Simulation summary

Calculations on the O atom (of those within 4 Å) whose 1s level changes most at an O vacancy (charge +2) in a-In–Ga–Zn–O with cation ratio In:Ga:Zn = 2:1:2 with LAK with a full core hole on r2SCAN geometries (remark: such values missed their lab check; a learned potential made the glass; some sites include a lasting rearrangement of the glass) yield a standard deviation (1σ) of the O K-edge absorption centroid shift over 31 sites of 0.26 eV, a shift in the centre of gravity of the O K-edge absorption with respect to the same atom in the absence of the defect, mean across the 3 sites with 2 In and 1 Ga bonded neighbours of 0.03 eV, a mean O K-edge center-of-mass shift with respect to the defect-free structure at the same site, 5 sites bonded to 2 In, 1 Ga and 1 Zn of -0.25 eV, a shift in the centre of gravity of the O K-edge absorption with respect to the same atom in the absence of the defect, mean across the 3 sites with 2 In and 2 Zn bonded neighbours of -0.24 eV, a shift in the centre of gravity of the O K-edge absorption with respect to the same atom in the absence of the defect, mean across the 3 sites with 3 In and 1 Zn bonded neighbours of -0.16 eV and a mean O K-edge center-of-mass shift with respect to the defect-free structure at the same site, 4 sites bonded to 1 In, 1 Ga and 1 Zn of 0.12 eV.
With r2SCAN with half a core hole, we obtain for the O atom (of those within 4 Å) whose 1s level changes most at an O vacancy (charge +2) in amorphous GaZnO_x (Ga/Zn = 1/1) (remark: such values missed their lab check; a learned potential made the glass; most sites include a lasting rearrangement of the glass) a standard deviation (1σ) of the O K-edge absorption centroid shift over 36 sites of 0.28 eV, a shift in the centre of gravity of the O K-edge absorption with respect to the same atom in the absence of the defect, mean across the 12 sites with 2 Ga and 1 Zn bonded neighbours of 0.01 eV, a shift in the centre of gravity of the O K-edge absorption with respect to the same atom in the absence of the defect, mean across the 3 sites with 2 Ga and 2 Zn bonded neighbours of -0.18 eV, an average defect-induced shift in the spectral centroid of the O K edge, same atom with and without the defect, for the 5 absorbing sites bonded to 3 Ga of -0.20 eV, a shift in the centre of gravity of the O K-edge absorption with respect to the same atom in the absence of the defect, mean across the 5 sites with 3 Ga and 1 Zn bonded neighbours of -0.13 eV and a shift in the centre of gravity of the O K-edge absorption with respect to the same atom in the absence of the defect, mean across the 7 sites with 1 Ga and 2 Zn bonded neighbours of 0.01 eV.